DFT results

## Hf2Zr2CN3 (P3m1), +3% biaxial strain in the (0001) plane
optB88-vdW results
density of states within about 0.2 eV of the Fermi level: 0.255 states/eV per atom

## monoclinic MgZn₂Cl₆ (C2/m, No. 12), (001)-plane biaxial strain: -2.25%, cell clamped out of plane
r²SCAN+rVV10 results
theoretical band gap: 5.1 eV

## rhombohedral Pb₂SBr₂ (R-3m, No. 166)
rev-vdW-DF2 results
elastic constant C13: 14.57 GPa
elastic constant C33: 26.85 GPa
elastic constant C44: 10.51 GPa
Poisson's ratio (Hill average): 0.283

## TiMoGe (Pnma), at 2.5 GPa
r2SCAN results
density of states within about 0.4 eV of the Fermi level: 0.493 states/eV per atom

## cubic Ca₆HfS₈ (Fm-3m, No. 225), -1.5% uniaxial deformation along [111]
SOGGA11-X results
theoretical smallest direct gap: 5.037 eV

## orthorhombic ordered Sn₀.₇₅Ge₀.₂₅O₂ (Immm, No. 71), keeping the V₃GeO₈ lattice
r2SCAN results
theoretical band gap: 3.8 eV

## cubic PdPt₃Si₈ (Pm-3m, No. 221)
PBEsol results
formation energy: -0.4 eV per atom

## Ca2Ag (I4/mmm)
BLYP results
density of states within about 0.2 eV of the Fermi level: 0.948 states/eV per atom
mean Fermi velocity: 4.054 10⁵ m/s